Computed values

[DFT (PBEsol)] (110)-oriented tetragonal InAu5Ca4 surface (space group P4/mmm), 7.6 Å film: WF = 3.21 eV